monoclinic hafnium oxide [P21/c], Si on the Hf site next to Nb on the Hf site, charge -2, spin 1/2, about C1 symmetry, nucleus: Hf with 7 O at 2.04 to 2.23 Å, 5.21 Å from the atom with the most spin by r2SCAN on HSE06 geometries (remark: may be spin-contaminated) -> spin-up minus spin-down electron count in the atom's Voronoi cell -0.010 electrons
zinc-blende silicon carbide, Cu on the Si site, 3C polytype, charge +1, spin 1, about C3v symmetry, nucleus: Si with 4 C at 1.88 to 1.89 Å, 3.06 Å from the atom with the most spin, mean of 3 alike by PBEsol on HSE06 geometries -> spin-up minus spin-down electron count in the atom's Voronoi cell 0.005 electrons